Compound & System & Functional & Remark & Result \\
\hline
α-cristobalite SiO$_2$(101) surface with 2.4 OSi(CH3)3 and 2.4 OH groups per nm² & C atom (in a molecule with no bond to the surface; bonded to 3 H and O) of intact adsorbed MeOH, adsorbed at a surface density of 0.61 × 10¹⁴ per cm² & r2SCAN ΔSCF on r2SCAN+rVV10 geometries & not checked against measurements; one of several forms of this termination & core-level C 1s binding-energy shift (relative to C bonded to 3 H and O in gaseous MeOH) -1.25 eV; initial-state part of the C 1s shift (relative to C bonded to 3 H and O in gaseous MeOH) -0.04 eV; final-state (screening) part of the C 1s shift (relative to C bonded to 3 H and O in gaseous MeOH) -1.21 eV \\
clean (0001) surface of ruthenium & C atom (bonded to 2 H and 2 C; one of 2 alike) of intact adsorbed (benzene)(1,3-cyclohexadiene)ruthenium, adsorbed at a surface density of 0.99 × 10¹⁴ per cm² & r2SCAN ΔSCF on r2SCAN+rVV10 geometries & not checked against measurements; partly dissociated, with a bond stretched by over 18%; at best metastable, as a reacted form is lower; the hole is probably overscreened in this small cell; a charge-transfer final state, so the main line may lie higher & core-level C 1s binding-energy shift (relative to C bonded to 2 H and 2 C in gaseous Ru(C6H6)(chd), after adding the adsorbate-free surface's work function) 0.23 eV; final-state (screening) part of the C 1s shift (relative to C bonded to 2 H and 2 C in gaseous Ru(C6H6)(chd), after adding the adsorbate-free surface's work function) -1.67 eV \\
hydroxylated monoclinic HfO$_2$($\bar{1}$11) surface (2.3 terminal OH/nm², 2.3 bridging OH/nm²) & C atom (in C3H5O2; bonded to 2 H and 2 C) of reacted EtCOOH (split into C3H5O2 (on Hf) and H (on O)), adsorbed at a surface density of 0.76 × 10¹⁴ per cm² & HSE06 ΔSCF on r2SCAN+rVV10 geometries & not checked against measurements; other products may be lower & core-level C 1s binding-energy shift (relative to C bonded to 2 H and 2 C in gaseous EtCOOH) -0.82 eV \\